DFT results

compound	case	functional	length of the Si–Sb bond to the leaving group [Å]
first intermediate in the aqueous cleavage of the Si-Sb bond of Si(OH)3-SbH2 (a cluster model of antimony-doped silicon) by water	3 further explicit waters, in pure water, associative path; at this point: adduct	B3LYP-D4/C-PCM	2.599